| formula | case | theory | dTS(Si-H), breaking bond [angstrom] | absolute value of the transition-state imaginary frequency, frozen slab [cm-1] | net adsorbate charge at the transition state from Bader analysis [e] | ΔZPE‡ (forward) [eV] |
|---|---|---|---|---|---|---|
| elementary step Si2H6* → SiH3SiH2* + H* on CoSi2(111) (Si termination) with 1,4-diisopropyl-1,4-diazabutadiene pre-adsorbed at 0.7 per nm² | 1.49 nm² cell, iPr-dad: 1,4-diisopropyl-1,4-diazabutadiene | rev-vdW-DF2 | 1.65 | 279 | -0.15 | -0.07 |